Simulation summary

## Ta3Ir5 (Cmmm), neutral Ta vacancy (next to 10 Ir and 2 Ta), 32-atom cell
r2SCAN results
DOS near EF (about ±0.4 eV): 0.573 states/eV per atom

## SrPtGa3 (I4mm), Ag substituting for Pt, 1 in 5
PBEsol results
DOS near EF (about ±0.4 eV): 0.415 states/eV per atom

## Co5NiCu2 (Pmm2), neutral Ni vacancy, 32-atom cell
PBEsol results
DOS near EF (about ±0.4 eV): 1.092 states/eV per atom
spin polarization near the Fermi level: -65.44 %
cell spin magnetic moment: 33.87 μB
largest local magnetic moment (spin contribution): 1.681 μB

## AsCNbTa (P-6m2), Si substituting for As (next to 6 Nb), substitution level 1/8
AM05 results
DOS near EF (about ±0.4 eV): 0.329 states/eV per atom

## Al12W (Im-3)
r2SCAN+SOC results
remark: doubtful
DOS near EF (about ±0.4 eV): 0.303 states/eV per atom

## NiRu2V (P4/mmm)
r2SCAN+rVV10 results
DOS near EF (about ±0.4 eV): 0.769 states/eV per atom

## CuPt3Sc2Si4 (P-4m2), neutral Si interstitial, supercell of 40 atoms
HSE06 results
DOS near EF (about ±0.4 eV): 0.281 states/eV per atom

## ordered Sn0.375Ge0.375Si0.25 (Pm)
SG4 results
DOS near EF (about ±0.4 eV): 0.083 states/eV per atom